{"compound": "tetragonal Li3PS4", "space_group": "#121", "system": "biaxial ε∥ = -0.75%, (110) plane", "method": "PBE", "volume per atom [Å^3/atom]": 19.7}
{"compound": "trigonal ordered Sc0.5Ga0.5N", "space_group": "#156", "system": "under 3 GPa", "method": "r²SCAN", "volume per atom [Å^3/atom]": 12.7}